Na3Ba2NpO6 [C2/m, monoclinic]
functional: r2SCAN
μ_Np: 1.83 μ_B

La4As2N2Se [C2/m, monoclinic]
functional: r²SCAN+rVV10
mean atoms-in-molecules (AIM) charge on La: 1.76 e
mean atoms-in-molecules (AIM) charge on As: -1.19 e
mean atoms-in-molecules (AIM) charge on N: -1.65 e
mean atoms-in-molecules (AIM) charge on Se: -1.35 e

C32H30Fe2N4O2 [P-1, triclinic]
functional: r²SCAN+rVV10 shifted to the HSE06 gap
real part of the refractive index at 589 nm with the electric field 25° off the a axis: 1.79
refractive index at 589 nm for light polarized at 26° to b: 1.82
589 nm refractive index for polarization 43° off the c-axis: 1.96

calcium digermanide [P-3m1, trigonal]
functional: r2SCAN
CIE L*: 75
color coordinate a*: -1
b* coordinate in CIELAB colour space: -5
C*ab: 5

LiPbP [R-3m, rhombohedral]
functional: r²SCAN+rVV10
density of states effective mass for electrons: 1.4 m_0
conduction-band effective DOS at 300 K: 4.3e+19 per cm³
ΔE to next CB: 0.12 eV
hole effective mass: 0.43 m_0
m*_DOS,h: 0.51 m_0
effective DOS Nv (T = 300 K): 9.1e+18 per cm³

ScZn3 [Cmcm, orthorhombic]
functional: r2SCAN
scandium 3d occupation number per atom: 2.4
DOS-weighted average of E − EF over occupied Sc 3d states: -1.62 eV
zinc 3d occupation number per atom: 10
DOS-weighted average of E − EF over occupied Zn 3d states: -7.48 eV

cadmium telluride [R-3m, rhombohedral]
functional: r²SCAN+rVV10
nearest-neighbour Cd–Te distance: 2.83 angstrom

LaFeN3 [P2_1/m, monoclinic]
functional: HSE06
calculated min. direct gap: 0.41 eV

Rh2Cd5 [Pbam]
functional: r2SCAN
⟨V_Bader⟩(Rh): 19.1 Å³
⟨V_Bader⟩(Cd): 18.8 Å³

α-zinc borate phosphate
functional: r2SCAN
hole eff. mass (b direction): 1.3 m_0
effective mass of holes at 7° to the a-axis: 2.8 m_0
hole mass 7° off the ab-plane normal: 5.9 m_0

La2Rh3IrAs4 [P-4m2, tetragonal], Mössbauer hyperfine parameters of 193Ir
functional: r2SCAN
Ir isomer shift relative to Ir metal: -1.00 mm/s

MgGa2V3O8 [C2/m]
functional: r²SCAN+U
highest spin moment in any atom-centred sphere: 1.84 μ_B

MnRh6Sn [P4/mmm, tetragonal]
functional: r2SCAN
incompressibility: 223 GPa

Na4Np3TiS8 [R-3m, rhombohedral]
functional: r2SCAN
saturation magnetization: 0.42 T
spin polarization at the Fermi level: 100 %

Ag2Pb2NpO6 [C2/m, monoclinic]
functional: r²SCAN shifted to the HSE06 gap
direct optical absorption onset E_onset at 1 μm⁻¹: 3.53 eV
calculated absorption threshold measured from the band-gap energy: 0.57 eV
direct optical absorption onset E_onset at 10 μm⁻¹: 3.74 eV
direct absorption coefficient at 589 nm: 0.00 per μm
maximum theoretical PV efficiency for a 0.5-micrometer-thick absorber (direct absorption only): 1.5 %

Tl2CrHf2S6 [C2/m, monoclinic]
functional: r2SCAN
V/N: 24 A^3/atom

LaIrF6 [P-31c, trigonal]
functional: r2SCAN
valence-band separation Ev1 − Ev2: 0.00 eV

SrTeSe2 [Pmn2_1, orthorhombic]
functional: r²SCAN+rVV10
tellurium 5s occupation number per atom: 1.9
tellurium 5s band centre (filled states only, valence band top at zero): -10.92 eV
tellurium 5p occupation number per atom: 3.9
tellurium 5p band centre (filled states only, valence band top at zero): -2.85 eV
selenium 4p occupation number per atom: 4.8
selenium 4p band centre (filled states only, valence band top at zero): -2.22 eV

LaPtIn [Pnma, orthorhombic]
functional: r2SCAN
indium 5s occupation number per atom: 1.2
DOS-weighted average of E − EF over occupied In 5s states: -5.89 eV
indium 5p occupation number per atom: 2.0
DOS-weighted average of E − EF over occupied In 5p states: -2.71 eV

W2CoRh [P4/mmm]
functional: r2SCAN
real part ε1 of the complex permittivity for 633 nm light: 2.0
imaginary part of the dielectric constant at a wavelength of 633 nm: 36

K3NdP2S8 [P2_1/c, monoclinic]
functional: r²SCAN+rVV10
remark: 4f levels left out
E_above_hull: 0.0 meV atom⁻¹
D_calc: 2.67 g/cc

AgBiFe2O6(O2) [P1, triclinic]
functional: r²SCAN+U
E_form: -0.9 eV per atom

CrSi4O10 [P-1, triclinic]
functional: r²SCAN+U shifted to the HSE06 gap
real part of the refractive index at 589 nm with the electric field 38° off the a axis: 1.56
refractive index at 589 nm for light polarized at 14° to b: 1.58
589 nm refractive index for polarization 35° off the c-axis: 1.61

La4RuAu3 [P4/mmm, tetragonal]
functional: r2SCAN
E_form: -0.7 eV per atom